Simulation summary

Compound; System; Method; Remark; Result
a free-standing (100) film of 2 cation layers cut from θ (C2/m) Al2O3; indexed on a 11.8 × 2.9 × 5.6 Å cell, bare; r2SCAN+rVV10; not checked against measurements; mean metal–ligand bond distance ⟨d⟩ in metal layer 1 numbered from the surface and averaged over the two faces 1.836 angstrom
free-standing (101) slab of polar orthorhombic (Pca21) Hf0.5Zr0.5O2 with 8 cation layers; polar along c, Hf and Zr ordered in alternate layers, positive face carrying 2 extra OH⁻ and negative face 2 extra H⁺ per 37 Å²; r2SCAN+rVV10; "not checked against measurements; it may have no barrier to the lower form; only metastable"; "mean metal–ligand bond distance ⟨d⟩ in metal layer 1 numbered from the positive polar face 2.042 angstrom; mean metal–ligand bond distance ⟨d⟩ in metal layer 2 numbered from the positive polar face 2.143 angstrom; mean metal–ligand bond distance ⟨d⟩ in metal layer 3 numbered from the positive polar face 2.169 angstrom; mean metal–ligand bond distance ⟨d⟩ in metal layer 4 numbered from the positive polar face 2.156 angstrom; mean metal–ligand bond distance ⟨d⟩ in metal layer 5 numbered from the positive polar face 2.141 angstrom; mean metal–ligand bond distance ⟨d⟩ in metal layer 6 numbered from the positive polar face 2.158 angstrom"